Calculated properties

Compound; Space group; Case; Method; Remark; Ionization potential [eV]; measured
rhombohedral CdHgSSe(11-20); No. 160; 4.2 Å film; HSE03; -; 6.07; -
rhombohedral SiGe(11-20); No. 166; 3.9 Å film, hydrogen-capped; HSE06@PBE; -; 5.39; -
hexagonal gallium phosphide(11-20); -; 5.7 Å film; PBE+D3(BJ); -; 5.65; GaP (F-43m): ionisation energy = 6 eV (approximate)
monoclinic Ga4AlPAs4(010); No. 8; 7.9 Å film; DFT-LDA; -; 5.26; -
Mo4S5SeTe2; Cm; sheet, 2 layers; DFT-LDA; doubtful; 4.36; -
V2O5; -; (010) film, about 12 Å thick; GGA-PBEsol; -; 6.66; -
monoclinic CoNbO4(100); No. 12; 17.3 Å film; BLYP; doubtful: the cells may differ in a second way, such as a distortion that only some of them made, so their differences needn't come from the stated change; 7.54; -
InAuSb2; R3m; (11-20) surface, 6.8 Å film; GGA-PBEsol; -; 4.15; -
Sb3In2GaSe6Te3; -; sheet; DFT-LDA; doubtful; 4.82; -
orthorhombic CdZnF4(100); No. 65; 13.9 Å film; GGA-PBEsol; -; 8.38; -
rhombohedral Ba2PCl(11-20); No. 166; 9.2 Å film; GGA-PBEsol; -; 2.99; -
BiSbSeTe2; -; neutral Te vacancy (V_Te) (site 4 of 4) in a sheet, 20-atom cell; GGA-PBEsol; doubtful; 4.73; -
In2GaSe2S; -; ultrathin sheet; GGA-PBEsol; doubtful; 5.95; -
hexagonal BaAgAs(11-20); No. 194; 9.0 Å film; PBE0@PBE; -; 4.07; -
BaLa2HfO6; -; (001) film, about 9 Å thick (on the ordered crystal's own axes), with Bi for the outermost La; HSE06@PBE; -; 6.35; -
Ge2PBr; -; sheet; GGA-PBEsol; -; 5.38; -